DFT results

Task: estimate the PBE result for SnGeSi4N8 [Pm] (+1.2% uniaxial strain parallel to [100]).
Answer: calculated minimum vertical band gap 2.656 eV

Task: estimate the MACE-MPA-0 (machine-learned potential) result for In6PAs5 [Cm] (-4.5% equibiaxial strain in (100)).
Answer: total energy per atom referenced to zero strain 22.82 meV/atom and direction-averaged in-plane stress σ_ip (positive for tension) -2.867 GPa

Q: What does PBE+D3(BJ) give for TiNb2S4Se2 [P-3m1]?
A: The DOS near E_F (about ±0.2 eV) is 0.490 states/eV per atom.

Q: What does PBE+U give for CsNiAsO4 [Pna21]?
A: The V/N is 18.4 A^3/atom.

Q: What does PBE+D3(BJ) give for berndtite (tin(IV) sulfide) [P-3m1] (+0.8% equibiaxial strain in (0001))?
A: The V/N is 22.8 A^3/atom.

Q: What does EAM (force field) give for FeCoPt2 [Fm-3m] (remark: not the ground state)?
A: The lowest ω_opt(Γ) (< 0 if imaginary) is 129.3 cm-1.

Task: estimate the vdW-DF-cx result for InGaNAs [Pmm2].
Answer: DOS near E_F (about ±0.2 eV) 0.243 states/eV per atom and Fermi-surface average of v_F 5.115 10⁵ m/s

Q: What does r2SCAN give for WMoS3Se [P3m1]?
A: The calculated band gap is 0.85 eV.

Task: estimate the PBE result for Nb5C2N3 [R-3m] (+1% equibiaxial strain in (10-10)).
Answer: unit cell dimension c 39.21 angstrom, volumetric mass density 7.883 g cm⁻³, average nearest-neighbor distance 2.207 angstrom, shortest C–X distance (X in the first shell) 2.183 angstrom, distance from C to its farthest first-shell neighbor 2.199 angstrom and strain along the (10-10) plane normal -0.744 %

Task: estimate the PBEsol result for Ru [Fm-3m].
Answer: DOS near E_F (about ±0.4 eV) 1.060 states/eV per atom

Q: What does WC give for Mo3Ti4N7 [C2/m] (on the lattice of Zr3Ti4N7)?
A: The DOS near E_F (about ±0.4 eV) is 0.448 states/eV per atom.

Q: What does B3LYP give for CaPbSn2O6 [Pmm2]?
A: The calculated minimum vertical band gap is 3.817 eV.